First-principles data

cubic cobalt aluminide (Pm3̄m, cubic), free-standing 1.74 nm diameter [110] nanowire, 84-atom Al₄₂Co₄₂ repeat unit by DFT-PBEsol -> maximum atomic magnetic moment 1.31 μ_B, lowest site magnetic moment (largest moment taken as positive) -1.12 μ_B, Σμ_i over all atoms in the 84-atom cell 6.13 μ_B
tetragonal ordered Mg₀.₅Zn₀.₅Se (P4̄m2, tetragonal), Ge on the Se site, ordered alloy by DD-RSH-CAM -> (−2/−1) defect level above the top of the valence band 3.45 eV, (−2/−1) defect level below the bottom of the conduction band 0.30 eV